An O atom (bonded to 4 Zn; 2.97 Å from the defect) at an O vacancy (charge +2; the missing O was bonded to 1 In and 3 Zn; nearest metals Zn at 2.2 Å, Zn at 2.4 Å, Zn at 2.4 Å, In at 2.6 Å and Zn at 3.1 Å) in amorphous In-Zn-O with In:Zn = 1:3 was studied in LAK on r²SCAN geometries (remark: such values missed their lab check; a learned potential made the glass; the sign means little, as η is near 1), where its quadrupole coupling C_Q of ¹⁷O equals -1.27 MHz.
Within r2SCAN, an O atom (bonded to 2 Ga and 1 Zn; 3.79 Å from the defect) at an O vacancy (charge +2; the missing O was bonded to 1 In, 1 Ga and 1 Zn; nearest metals Zn at 2.5 Å, In at 2.8 Å, Ga at 2.9 Å, Ga at 3.2 Å and Zn at 3.3 Å) in non-crystalline In–Ga–Zn oxide with [In]:[Ga]:[Zn] = 1:2:1 (remark: such values missed their lab check; a learned potential made the glass) is found to have a quadrupole coupling C_Q of ¹⁷O of 5.39 MHz and a field-gradient asymmetry η of 0.61.
An O atom (bonded to 1 Ga and 2 Zn; 1.65 Å from the defect) at interstitial H (charge +1; as a hydroxyl; nearest metals Zn at 2.6 Å, In at 2.6 Å, Ga at 2.6 Å, In at 2.7 Å and Zn at 2.8 Å) in amorphous InGaZnO4 was studied in HSE06 on r²SCAN geometries (remark: such values missed their lab check; a learned potential made the glass; includes a lasting rearrangement of the glass), where its quadrupole coupling C_Q of ¹⁷O equals -3.52 MHz.
An O atom (bonded to 1 Ga and 3 Zn; 2.59 Å from the defect) at interstitial H (charge -1; as H on metal; nearest metals In at 1.8 Å, Zn at 1.9 Å, Zn at 2.5 Å, Zn at 3.0 Å and Zn at 3.0 Å) in non-crystalline In–Ga–Zn oxide with [In]:[Ga]:[Zn] = 1:3:6 was studied in LAK on r²SCAN geometries (remark: such values missed their lab check; a learned potential made the glass; usually not the lowest form at this charge), where its quadrupole coupling C_Q of ¹⁷O equals 2.16 MHz.